First-principles data

## BaMgCuGa (space group R3m)
r2SCAN results
λ at the reflectance dip: 460 nm
reflectance at the dip: 40 %

## YNi3Ga2 (space group P6/mmm)
r2SCAN results
λ at the reflectance dip: 520 nm
reflectance at the dip: 36 %

## V2Co2Zn (space group P4/mbm)
r2SCAN results
λ at the reflectance dip: 440 nm
reflectance at the dip: 59 %

## Mg4AuIn3 (space group P4/mmm)
r2SCAN results
λ at the reflectance dip: 440 nm
reflectance at the dip: 75 %

## WNi2Cu (space group P4/mmm)
r2SCAN results
λ at the reflectance dip: 460 nm
reflectance at the dip: 51 %

## La6CoIrIn2 (space group I4/mmm)
r2SCAN results
λ at the reflectance dip: 420 nm
reflectance at the dip: 41 %

## Sc3P2Te (space group P-3m1)
r2SCAN results
λ at the reflectance dip: 670 nm
reflectance at the dip: 31 %

## ZnP3 (space group Pmmn)
r2SCAN results
λ at the reflectance dip: 530 nm
reflectance at the dip: 27 %

## Sr2MgPt4As3 (space group P-4m2)
r2SCAN results
λ at the reflectance dip: 410 nm
reflectance at the dip: 32 %

## HoPt3 (space group Pm-3m)
r2SCAN results
λ at the reflectance dip: 670 nm
reflectance at the dip: 44 %

## Mg2Ni2Sn (space group Immm)
r2SCAN results
λ at the reflectance dip: 510 nm
reflectance at the dip: 48 %

## La5PtSe4 (space group I4/mmm)
r2SCAN+rVV10 results
λ at the reflectance dip: 560 nm
reflectance at the dip: 18 %